## corundum (Al2O3), nickel in an interstitial position, charge +2, spin 1, about S6 symmetry, nucleus: Al with 6 O at 1.83 to 2.03 Å, 3.69 Å from the atom with the most spin, mean of 6 alike
DFT-HSE06 results
remark: the isotropic part lacks core polarization
smallest-magnitude principal value of the ²⁷Al hyperfine tensor: 1.07 MHz
intermediate-magnitude principal value of the ²⁷Al hyperfine tensor: 1.19 MHz
largest-magnitude principal value of the ²⁷Al hyperfine tensor: 2.76 MHz

## wurtzite AlN [P63mc], Ca on Al's site next to Mg on Al's site, charge -1, spin 1/2, about Cs symmetry, nucleus: Al with 4 N at 1.87 to 1.90 Å, 4.5 Å from the atom with the most spin, mean of 2 alike
DFT-HSE06 results
remark: rough, as it's sensitive to the k-mesh; the isotropic part lacks core polarization
smallest-magnitude principal value of the ²⁷Al hyperfine tensor: 1.97 MHz
intermediate-magnitude principal value of the ²⁷Al hyperfine tensor: 1.99 MHz
largest-magnitude principal value of the ²⁷Al hyperfine tensor: 6.28 MHz